{"compound": "rhombohedral ordered Ga0.2Al0.8", "space_group": "No. 166", "method": "revTPSS", "atomic volume [Å3/atom]": 16}
{"compound": "triclinic ordered TlPbCuGe0.5Si0.5O4", "space_group": "No. 2", "method": "r²SCAN+U", "theoretical density [g cm⁻³]": 6.88, "E_compound − E_competing phases [meV per atom]": 47}
{"compound": "(1 0 2) tetragonal ordered BeSn0.5Ge0.5P2 surface", "space_group": "No. 82", "method": "r²SCAN", "E_surf [J m-2]": 1.1}
{"compound": "monoclinic Sr4Si4C3", "space_group": "No. 4", "method": "r²SCAN", "atomic volume [Å3/atom]": 23}